{"compound": "a 2-atom Re cluster on Rh(111)", "system": "lowest form found, unreacted with the surface", "method": "r²SCAN+rVV10", "remark": "this method missed its lab check; the slab's magnetism may be an artefact", "Eb = [n E_adatom/slab − E_cluster/slab − (n − 1) E_slab]/n [eV]": 0.45, "single-atom removal energy, referenced to an isolated adatom on the surface [eV]": 0.91, "E_f/atom, referenced to the bulk metal [eV]": 2.31, "cohesive energy per atom of the adsorbed cluster, including its bonding to the surface, vs. free atoms (positive = bound) [eV]": 5.65}
{"compound": "α-cristobalite SiO2(101) with OSiMe3 and OH coverages of 2.4 and 2.4 nm⁻²", "system": "N atom (in a molecule with no bond to the surface; bonded to 2 H and N; accepting an H bond from O) of intact adsorbed N2H4, coverage 0.61 × 10¹⁴ cm⁻²", "method": "HSE06 ΔSCF on r²SCAN+rVV10 geometries", "remark": "its lab check passed, but had no case like this; one of several forms of this termination", "binding energy Eb of the nitrogen 1s level with respect to the vacuum level of the surface without adsorbates (calibrated to one measured line) [eV]": 405.01}
{"compound": "bare TiN(100) surface", "system": "C atom (in CH3; bonded to 3 H, and to Ti of the surface) of the adsorbed product of the step AlMe2Cl → AlMeCl* + Me*, coverage 0.86 × 10¹⁴ cm⁻²", "method": "r²SCAN on r²SCAN+rVV10 geometries", "remark": "the program warned about the relaxation's electronic state; the product may have lower forms", "net Bader charge of the carbon atom in the ground state [e]": -0.32, "C Bader charge (core-hole state, incl. hole charge) [e]": -1.21, "ΔN_Bader of the adsorbate (core-hole state minus ground state, overestimates charge transfer)": 0.58}
{"compound": "interstitial H near the interface of amorphous HfO2 on monolayer MoS2", "system": "0.4 Å into the monolayer MoS2 from interface 2, bonded to 1 O at charge +1, bonded to 1 S at charge -1", "method": "TASK", "remark": "one site in one model; one charge is only metastable; the same calculation in HSE06 missed its lab check", "(+1/0) charge transition level above the VBM of monolayer MoS2 [eV]": 4.08, "(+1/-1) charge transition level above the VBM of monolayer MoS2 [eV]": 2.89}
{"compound": "surface reaction MoO2Br2_ad → MoOBr2_ad + O_ad on Si-terminated Mo3Si(110) in the presence of 17.7 coadsorbed Mo per nm²", "system": "periodic surface cell of 1.35 square nanometres", "method": "harmonic transition-state theory on RPBE//rev-vdW-DF2", "remark": "the barrier may be too high, as the path starts above the reactants' lowest state; may be too fast, as any rise to the separated fragments isn't counted", "log10 of the fraction of gas-phase collisions with the surface that lead to reaction at 300 °C": 0.0}
{"compound": "amorphous In-Ga-Zn oxide (In:Ga:Zn = 3:1:2)", "system": "O atom (neighbours Zn at 1.98 Å (which has 4 O), Zn at 1.99 Å (5 O), In at 2.12 Å (6 O), In at 2.26 Å (5 O)), defect-free, quenched sample 6, 1 eV broadening, energy scale calibrated to ZnO's measured peak", "method": "r²SCAN with a full core hole", "remark": "such values missed their lab check; a learned potential made the glass", "O K-edge absorption onset at a cross section of 0.25 Mb [eV]": 531.88, "E_centroid (O K-edge XAS, 528–548 eV) [eV]": 538.35, "oxygen K-edge absorption peak energy (1st of 3 peaks) [eV]": 535.3, "energy of the 2nd of 3 peaks in the O K-edge XANES [eV]": 537.6, "energy of the 3rd of 3 peaks in the O K-edge XAS spectrum [eV]": 543.4}
{"compound": "a bilayer of MoSiGeN4 (N-Ge-N-Mo-N-Si-N from the bottom) on MoSi2N4 sliding from AbBcBbA BcCaCcB to AbBcBbA CaAbAaC stacking", "system": "sites lettered from the bottom, anions in capitals, strained to a common lattice", "method": "optB86b-vdW", "remark": "not checked against measurements; this method probably binds layers somewhat too strongly", "interlayer binding energy (in AbBcBbA BcCaCcB stacking) [meV/Å²]": 26.44, "sliding barrier (out of AbBcBbA BcCaCcB stacking) [meV per unit cell]": 14.60, "sliding barrier per area (out of AbBcBbA BcCaCcB stacking) [meV/Å²]": 1.968, "sliding barrier (out of AbBcBbA CaAbAaC stacking) [meV per unit cell]": 9.87}
{"compound": "the gas-phase dissociation V(NtBu)Br3 → V(NtBu)Br2 + Br", "method": "r²SCAN-D4//ωB97X-D3(BJ)", "remark": "not checked against measurements; the double hybrid and the other functionals disagree", "BDE(0 K) [eV]": 3.22}
{"compound": "C2H4 adsorbed on silicon (100)-(2×1) terminated with one F per dimer atom", "system": "intact molecule, surface coverage 0.85 nm^-2", "method": "r²SCAN+rVV10", "remark": "at best metastable, as a reacted form is lower in r2SCAN+rVV10", "closest nonbonded contact between adsorbate C and surface F [Å]": 2.92, "largest change in C-C bond length on adsorption [Å]": 0.001, "largest Δd(C-H) on adsorption [Å]": -0.001}
{"compound": "bare amorphous InGaZnO4", "system": "band of the symmetric C-H stretch of CH3 bonded to Al (the higher in wavenumber of 2 such; one mode per cell) at the reacting site before the step AlMe2* → AlMe* + Me* (earlier: AlMe3 monomer dissociates at its bond to Me), 1.2 nm² cell", "method": "rev-vdW-DF2", "remark": "one small patch, and a learned potential made the glass", "average interatomic distance in the bonds that stretch [Å]": 1.105}
{"compound": "anatase TiO2 with 1 B for Ti and 1 F for O in 16 formula units", "system": "lowest arrangement found, stress-free, space group P1, the ideal anatase cell's axes a ≤ b", "method": "GGA-PBEsol", "remark": "not checked against measurements", "lattice parameter along the a axis [Å]": 3.777, "b-axis length [Å]": 3.784, "lattice parameter c [Å]": 9.477, "V per formula unit [Å³]": 33.86, "largest cell-angle deviation Δθ_max from 90° [degrees]": 1.0}
{"compound": "hydrogenated amorphous silicon carbonitride (SiCN:H) with 21% H (modelled as Si46N32C26H28)", "system": "one NH3 molecule, at one cell's bottleneck, in a ring of 10 Si, 6 C and 4 N atoms, centred 1.79 Å from the nearest atom of the undisturbed glass, closest contact H to N 1.85 Å", "method": "r²SCAN+rVV10", "remark": "the glass is a bond-switching model; for the intact gas, which may also react with the glass", "jump length across the barrier [Å]": 6.0, "largest net atomic displacement in the glass network on barrier crossing [Å]": 1.2, "hopping barrier for that one jump from its shallower minimum, using coarser settings [eV]": 1.66, "energy barrier for that single jump from its lower-energy side at coarser settings [eV]": 2.04}
{"compound": "reaction Hf(HN(CH3)2)(NH2)(Cp)* → Hf(NH2)(Cp)* + HN(CH3)2* on Hf/N-terminated HfN(100)", "method": "RPBE//rev-vdW-DF2", "remark": "this method puts whole depositions too far uphill", "reaction energy E_rxn, non-interacting separate adsorbates [eV]": -0.81}
{"compound": "bare Ag(111)", "system": "ordered monolayer of the carboxylic acid C7H6O2 (R-COOH → RCOO* + ½ H2, R = phenyl), 4.63 molecules per nm², 2 per cell", "method": "rev-vdW-DF2", "remark": "not checked against measurements", "energy of reaction per attached molecule starting from the unfunctionalised substrate and the gas (negative if downhill) [eV]": -0.66, "reaction energy per unit area relative to the uncoated surface and gas-phase molecules (negative = favorable) [eV/nm²]": -3.1, "substrate work function before coating [eV]": 4.78}
{"compound": "the gas-phase protolysis In(CH3)3 + H2O2 → In(CH3)2(OOH) + CH4", "method": "ωB97M-V//ωB97X-D3(BJ)", "ΔH_rxn at 298 K [kJ/mol]": -81.0, "ΔG of reaction at 100 °C and 1 bar [kJ/mol]": -72.4, "ΔG of reaction at 200 °C and 1 bar [kJ/mol]": -69.9, "ΔG of reaction at 300 °C and 1 bar [kJ/mol]": -67.3, "ΔG of reaction at 400 °C and 1 bar [kJ/mol]": -64.6}
{"compound": "shorted FeCAP made of (001)-oriented Pca21 HfO2 and (111)-oriented, titanium-terminated TiN electrodes", "system": "8 cation planes thick, rock-salt TiN strained to fit the film, abrupt single-domain model, polarization counted from cubic fluorite, with 1 O removed for each outermost cation at its top interface, at the bottom electrode", "method": "TASK on r²SCAN+rVV10 geometries", "remark": "the same calculation in r2SCAN+rVV10 missed its lab check; electrons in the film probably pin an interface's barrier; includes any change in the interface's bonding", "ΔΦB for electrons (P away from electrode − P toward electrode) [eV]": -0.30}
{"compound": "cubic indium oxide", "system": "gallium–nitrogen defect pair (GaIn–NO), charge +2, spin 1/2, on the In site with 6 O at a mean 2.19 Å, about C1 symmetry, nucleus: In with 6 O at 2.13 to 2.34 Å, 3.32 Å from the atom with the most spin", "method": "HSE06 hybrid DFT", "quadrupolar coupling constant CQ of ¹¹⁵In [MHz]": 192, "η": 0.38, "atomic spin population (Voronoi partitioning) [electrons]": 0.010, "l = 0 projected spin population in the atom's PAW sphere [electrons]": 0.003, "l = 1 component of the spin population in the atom's PAW sphere [electrons]": 0.005, "atomic d spin population ρd (PAW sphere) [electrons]": 0.004}
{"compound": "monoclinic hafnium oxide", "space_group": "P21/c", "system": "tin–titanium defect pair (SnHf–TiHf), charge +1, spin 1/2, about C1 symmetry, nucleus: Ti with 7 O at 1.89 to 2.24 Å, part of the defect, 2.06 Å from the atom with the most spin", "method": "r²SCAN on HSE06 geometries", "remark": "transition-metal guests' couplings missed their lab check; much of the isotropic part may be the PAW potential's error; the orbital term is left out, and may be large; in a test radical the isotropic part was over 25% off the all-electron value", "⁴⁷Ti isotropic hyperfine coupling constant [MHz]": 5.18}
{"compound": "bare Pd(111) slab", "system": "C atom (in C5MoO5; bonded to O and Mo) of reacted Mo(CO)6 (split into C5MoO5 (on Pd) and CO (on Pd)), coverage 0.95 × 10¹⁴ cm⁻²", "method": "r²SCAN on r²SCAN+rVV10 geometries", "remark": "other products may be lower", "net Bader charge of the carbon atom in the ground state [e]": 0.96}
{"compound": "[Co(H2PO4)3(H2O)3]⁻(aq)", "system": "octahedral, quartet, ligand bound by 3 phosphoryl O, protonated at phosphoryl O ×6; ligand, in any protonation state: phosphate", "method": "B3LYP-D4/C-PCM with no outer waters", "max. harmonic vib. freq. [1/cm]": 3829}
{"compound": "O vacancy with 2 added F atoms near the amorphous HfO2/amorphous SiO2 interface", "system": "depth in a-HfO2 = 2.0 Å, relative to interface 1", "method": "TASK", "remark": "one site in one model; one charge is only metastable; the glass itself may hold the carrier; the same calculation in HSE06 missed its lab check", "ε(+1/0) − E_VBM, a-HfO2 [eV]": -0.34}
{"compound": "amorphous 1:1:4 indium-gallium-zinc oxide", "system": "In atom (bonded to 5 O; 2.85 Å from the defect) at interstitial H (charge -1; as a hydroxyl; nearest metals Zn at 2.3 Å, Zn at 2.7 Å, Zn at 2.7 Å, Ga at 2.8 Å and In at 2.8 Å)", "method": "r2SCAN meta-GGA", "remark": "not checked against measurements; a learned potential made the glass; metals trap two of the electrons, and in HSE06 such forms are almost never as stable as charge +1; includes a lasting rearrangement of the glass; without the cell's charged background, about 0.2 eV higher per unit of positive charge; with the core hole its sign may differ", "initial-state indium 1s core-electron binding energy minus its mean value in the film without defects [eV]": -0.24, "In 1s binding energy shift in the initial-state approximation, relative to the same atom without the defect [eV]": -0.21}
{"compound": "bare monoclinic ZrO2(-111)", "system": "Cl atom (in Cl5W; bonded to W, and to Zr of the surface; one of 2 alike) of reacted WCl6 (split into Cl5W (on O and Zr) and Cl (on Zr)), coverage 0.75 per nm²", "method": "r²SCAN on r²SCAN+rVV10 geometries", "remark": "other products may be lower; less sure, as electrons probably drifted into a level that the hole pulls down", "Cl Bader charge (core-hole state, incl. hole charge) [e]": 0.06, "ΔN_Bader of the adsorbate (core-hole state minus ground state, overestimates charge transfer)": 0.19}
{"compound": "Si-H scission by HF (aq., Si(SiH3)3-H cluster for Si)", "system": "with 2 extra explicit water molecules and 1 M etchant, via a direct route with no adduct, other than the lowest route identified", "method": "LC-ωPBE-D3(BJ)/SMD//B3LYP-D4", "remark": "this method missed its lab check", "Gibbs energy of activation at 25 °C taken as the largest increase from the reactants or any preceding minimum [kJ/mol]": 140.3}